AuHgNi10 [C2/m, monoclinic]; PBEsol; Ni5Au–Ni5Hg mixing energy (Cmmm endmembers as reference) 0.450 meV/atom; Poisson's ratio (Hill) 0.330; isotropic aggregate VP 5.163 km s⁻¹; transverse acoustic velocity vT in polycrystalline form 2.603 km s⁻¹; Debye temperature ΘD from the average sound velocity 383.1 K